When 3R-copper indium oxide ((11-20) biaxial strain, ε = +1.5%) is calculated with GGA-PBEsol, the energy relative to the unstrained cell is 5.065 meV/atom and the mean in-plane stress, positive in tension is 3.932 GPa.
When Bi2MnFeO6 [R3, #146] ((0001) in-plane biaxial strain of +3%, no out-of-plane cell relaxation) is calculated with SevenNet-l3i5 (machine-learned potential), the energy relative to the unstrained cell is 19.54 meV/atom and the mean in-plane stress, positive in tension is 7.648 GPa.
When Al2NP [P3m1, #156] ((10-10) biaxial strain, ε = +2.4%) is calculated with SCAN, the energy relative to the unstrained cell is 12.50 meV/atom and the mean in-plane stress, positive in tension is 5.986 GPa.
When Zn2SSe [R3m, #160] (uniaxially strained by +1.6% along [0001]) is calculated with GGA-PBE, the energy relative to the unstrained cell is 1.585 meV/atom and the uniaxial stress, positive in tension is 1.396 GPa.
We ran MACE-MPA-0 (machine-learned potential) on MnCrGa2 [Fm-3m] (+2.25% shear strain between [110] and [001]) and found that its energy relative to the unstrained cell is 1.458 meV/atom and its shear stress is 1.460 GPa.
When β-silver telluride [P21/c, #14] (shear strain of +1.5% between the [010] and [100] directions) is calculated with PET-OMAD-S (machine-learned potential), the energy relative to the unstrained cell is 0.260 meV/atom and the shear stress is 0.255 GPa.
We ran GGA-PBEsol on Hf5CN4 [R-3m] (+2% biaxial strain in the (0001) plane) (remark: doubtful) and found that its energy relative to the unstrained cell is 14.29 meV/atom.
When NaMgF3 [Pnma] (+4.5% uniaxial strain along [100], other dimensions held) is calculated with GGA-PBEsol, the energy relative to the unstrained cell is 8.055 meV/atom and the uniaxial stress, positive in tension is 5.598 GPa.
When Cs2LiInCl6 [P4/mmm, #123] ((001) biaxial strain, ε = -1.6%) is calculated with MACE-MPA-0 (machine-learned potential) (remark: doubtful: it relaxed to a cell whose proportions differ from the given one's by over 8%), the energy relative to the unstrained cell is 2.160 meV/atom and the mean in-plane stress, positive in tension is -0.693 GPa.
When ZrTi2Nb2N5 [R3m] (-3.6% uniaxial strain along [0001]) is calculated with GGA-PBEsol, the energy relative to the unstrained cell is 11.72 meV/atom and the uniaxial stress, positive in tension is -10.28 GPa.
When α-gallium oxide [R-3c, #167] ((0001) biaxial strain, ε = -2.4%) is calculated with r²SCAN, the energy relative to the unstrained cell is 17.53 meV/atom and the mean in-plane stress, positive in tension is -12.61 GPa.
When Ru2GeSi [P21, #4] (uniaxially strained by +0.75% along [010]) is calculated with GGA-PBE, the energy relative to the unstrained cell is 0.379 meV/atom and the uniaxial stress, positive in tension is 1.145 GPa.
We ran SevenNet-l3i5+D3(BJ) (machine-learned potential) on PbFCl-type calcium hydride bromide ((001) biaxial strain, ε = -1%) and found that its energy relative to the unstrained cell is 0.965 meV/atom and its mean in-plane stress, positive in tension is -0.819 GPa.
When Ta3NbC4 [Pmmm, #47] (uniaxial [001] strain of +1.5%, laterally clamped) is calculated with PET-MAD-S 1.6 (machine-learned potential), the energy relative to the unstrained cell is 3.114 meV/atom and the uniaxial stress, positive in tension is 5.935 GPa.
We ran MACE-MPA-0 (machine-learned potential) on WMo5 [C2/m, #12] ((100) biaxial strain, ε = +1%) and found that its energy relative to the unstrained cell is 4.149 meV/atom and its mean in-plane stress, positive in tension is 4.145 GPa.
When rutile MgF2 [P42/mnm] (-1.2% biaxial strain in the (001) plane) is calculated with r²SCAN+D3(BJ), the energy relative to the unstrained cell is 1.992 meV/atom and the mean in-plane stress, positive in tension is -2.523 GPa.
When ScInAl2N4 [P3m1] (-2% biaxial strain in the (10-10) plane) is calculated with GGA-PBEsol, the energy relative to the unstrained cell is 8.885 meV/atom and the mean in-plane stress, positive in tension is -5.645 GPa.
When potassium fluoride [Fm-3m, #225] (uniaxially strained by +1.5% along [111]) is calculated with LDA, the energy relative to the unstrained cell is 0.155 meV/atom and the uniaxial stress, positive in tension is 0.577 GPa.
We ran GGA-PBEsol on Re4As6S3 [R3m, #160] (uniaxially strained by -2% along [11-20]) and found that its energy relative to the unstrained cell is 3.988 meV/atom and its uniaxial stress, positive in tension is -3.375 GPa.
When GaAl3O6 [R-3, #148] (uniaxial [11-20] strain of +2%, laterally clamped) is calculated with PET-OMAD-S (machine-learned potential), the energy relative to the unstrained cell is 4.656 meV/atom and the uniaxial stress, positive in tension is 8.280 GPa.
When CdHgSe2 [P3m1, #156] (uniaxially strained by -1.5% along [1-100]) is calculated with PET-OMat-S (machine-learned potential), the energy relative to the unstrained cell is 0.863 meV/atom and the uniaxial stress, positive in tension is -0.597 GPa.
We ran PET-MAD-S 1.6 (machine-learned potential) on TiMo3CN3 [P3m1] (+2.25% shear strain between [1-100] and [0001]) and found that its energy relative to the unstrained cell is 2.705 meV/atom and its shear stress is 3.898 GPa.
We ran rVV10 on GeBi4Te7 [P-3m1, #164] (uniaxially strained by -2.25% along [1-100]) and found that its energy relative to the unstrained cell is 2.671 meV/atom and its uniaxial stress, positive in tension is -1.090 GPa.
We ran CHGNet 0.3.0+D3(BJ) (machine-learned potential) on KLaSn2O6 [P4/mmm] (+2% uniaxial strain along [001]) and found that its energy relative to the unstrained cell is 3.189 meV/atom and its uniaxial stress, positive in tension is 3.711 GPa.